Computed values

| compound | symmetry | case | functional | result |
|---|---|---|---|---|
| Zn₄Cu₃Ti | P4/mmm, no. 123 | Li incorporated on the Cu sublattice (Li_Cu) (site 3 of 3), 1 in 12 | r2SCAN | D(E) averaged from about 0.4 eV below to about 0.4 eV above EF 0.471 states/eV per atom |
| Co₅Se₈ | F-43m, no. 216 | - | r²SCAN+rVV10 | D(E) averaged from about 0.4 eV below to about 0.4 eV above EF 0.556 states/eV per atom |
| In₃AgLa₂ | P3m1, no. 156 | - | HSE06 | D(E) averaged from about 0.4 eV below to about 0.4 eV above EF 0.239 states/eV per atom |
| Ti2ZnSn | I4/mmm | Zr substituting for Ti, 1 in 18 | PBEsol | D(E) averaged from about 0.4 eV below to about 0.4 eV above EF 0.784 states/eV per atom |
| HgCs₄P₂ | R-3m, no. 166 | neutral antisite Hg on the P sublattice (Hg_P), 28-atom cell | PBEsol | total spin moment per cell 1 μ_B; largest atomic spin magnetic moment 0.072 μ_B |
| Zr5AgIn4 | P4/mmm | (101) surface, 9.2 Å film | vdW-DF3-opt1 | vacuum work function 3.95 eV |
| TaZr₃N₂(100) slab | Cmcm, no. 63 | 11.4 Å film | PBEsol | D(E) averaged from about 0.2 eV below to about 0.2 eV above EF 0.730 states/eV per atom |
| Ca₂SrN₂ | P-3m1, no. 164 | - | HSE06 | formation energy -0.61 eV atom⁻¹ |